First-principles data

| compound | symmetry | case | theory | result |
|---|---|---|---|---|
| Ag3 Au4 Pd1 | - | (100) surface slab, thickness ≈ 10 Å, indexed as {110} in the underlying tetragonal cell | GGA-PBEsol | unit cell dimension a 4.038 Å; cell parameter along the b axis 16.16 Å; nearest-neighbor distance averaged over all atoms 2.820 Å; thickness excluding van der Waals radii 8.171 Å |
| Ir1 N1 Zr3 | Cmcm, No. 63 | - | r2SCAN meta-GGA | unit cell dimension a 3.318 Å; cell parameter along the b axis 11.53 Å; unit-cell parameter c 8.862 Å |
| In2Te5(I) | Cc | Sn substituting for Te (site 1 of 5), 10% Sn | r2SCAN+D3(BJ) | unit cell dimension a 4.335 Å; cell parameter along the b axis 16.54 Å; unit-cell parameter c 13.33 Å; doped-site bond distance d_avg, averaged over the 3 nearest neighbours 3.068 Å; relative change in mean atomic volume -3.685 % |
| S2 Sb2 Se1 | R3̄m, No. 166 | P substituting for Se, substitution level 1/7 | r2SCAN+D3(BJ) | unit cell dimension a 3.917 Å; unit-cell parameter c 28.06 Å; doped-site bond distance d_avg, averaged over the 6 nearest neighbours 2.817 Å; relative change in mean atomic volume -1.186 % |